According to DFT (r2SCAN), Na2MnCl4 (Pbam, no. 55) has a mean free path above which phonons carry half of the heat at 300 K (Boltzmann transport, r²SCAN) of 4.7 nm and a fractional four-phonon contribution to the inverse lifetime of heat-carrying phonons at 300 K from Boltzmann transport theory at the r2SCAN level of 17.0 %. According to DFT (r2SCAN), perovskite CaMnO3 (Pnma, no. 62) has a mean free path above which phonons carry half of the heat at 300 K (Boltzmann transport, r²SCAN) of 38.7 nm and a fractional four-phonon contribution to the inverse lifetime of heat-carrying phonons at 300 K from Boltzmann transport theory at the r2SCAN level of 6.8 %. At the DFT (r2SCAN) level, In2Ga3As3S3 (Pmm2, no. 25) shows a mean free path above which phonons carry half of the heat at 300 K (Boltzmann transport, r²SCAN) of 65.4 nm, a directionally averaged lattice thermal conductivity κl at 300 K for a monoisotopic composition (Peierls–Boltzmann equation, r2SCAN) of 5.55 W/m-K and a fractional four-phonon contribution to the inverse lifetime of heat-carrying phonons at 300 K from Boltzmann transport theory at the r2SCAN level of 27.0 %. According to DFT (r2SCAN), BaNb2O6 (Pbam, no. 55) has a mean free path above which phonons carry half of the heat at 300 K (Boltzmann transport, r²SCAN) of 5.3 nm and a fractional four-phonon contribution to the inverse lifetime of heat-carrying phonons at 300 K from Boltzmann transport theory at the r2SCAN level of 8.4 %. At the DFT (r2SCAN) level, Th6PdC4 (Cmcm, no. 63) shows a mean free path above which phonons carry half of the heat at 300 K (Boltzmann transport, r²SCAN) of 21.3 nm and a fractional four-phonon contribution to the inverse lifetime of heat-carrying phonons at 300 K from Boltzmann transport theory at the r2SCAN level of 8.0 %. At the DFT (r2SCAN) level, Cu3GaS4 (I-42m) shows a mean free path above which phonons carry half of the heat at 300 K (Boltzmann transport, r²SCAN) of 248.8 nm and a fractional four-phonon contribution to the inverse lifetime of heat-carrying phonons at 300 K from Boltzmann transport theory at the r2SCAN level of 19.3 %. According to DFT (r2SCAN), Mn2CrSbO6 (P21/c) has a mean free path above which phonons carry half of the heat at 300 K (Boltzmann transport, r²SCAN) of 41.4 nm and a fractional four-phonon contribution to the inverse lifetime of heat-carrying phonons at 300 K from Boltzmann transport theory at the r2SCAN level of 22.3 %. According to r²SCAN+rVV10, Gd3AlO (Pm-3m, no. 221) has a mean free path above which phonons carry half of the heat at 300 K (Boltzmann transport, r²SCAN) of 32.5 nm and a fractional four-phonon contribution to the inverse lifetime of heat-carrying phonons at 300 K from Boltzmann transport theory at the r2SCAN level of 11.6 %. At the DFT (r2SCAN) level, olivine Fe2SiSe4 shows a mean free path above which phonons carry half of the heat at 300 K (Boltzmann transport, r²SCAN) of 21.4 nm, a fractional four-phonon contribution to the inverse lifetime of heat-carrying phonons at 300 K from Boltzmann transport theory at the r2SCAN level of 6.2 % and a κL/κL,bulk for a grain size of 50 nm (r2SCAN, 300 K) of 68.8 %. According to DFT (r2SCAN), BaBe2Si2O7 (Pmn21, no. 31) has a mean free path above which phonons carry half of the heat at 300 K (Boltzmann transport, r²SCAN) of 21.0 nm, a directionally averaged lattice thermal conductivity κl at 300 K for a monoisotopic composition (Peierls–Boltzmann equation, r2SCAN) of 5.85 W/m-K and a fractional four-phonon contribution to the inverse lifetime of heat-carrying phonons at 300 K from Boltzmann transport theory at the r2SCAN level of 6.0 %. According to DFT (r2SCAN), MnMoN2 (Pbcm) has a mean free path above which phonons carry half of the heat at 300 K (Boltzmann transport, r²SCAN) of 19.8 nm, a fractional four-phonon contribution to the inverse lifetime of heat-carrying phonons at 300 K from Boltzmann transport theory at the r2SCAN level of 14.7 % and an increase in κL from natural abundance to isotopically pure at 300 K in r2SCAN of 7.5 %. At the DFT (r2SCAN) level, Zr3RhO (Cmcm, no. 63) shows a mean free path above which phonons carry half of the heat at 300 K (Boltzmann transport, r²SCAN) of 27.4 nm, a fractional four-phonon contribution to the inverse lifetime of heat-carrying phonons at 300 K from Boltzmann transport theory at the r2SCAN level of 5.5 % and an increase in κL from natural abundance to isotopically pure at 300 K in r2SCAN of 1.53 %.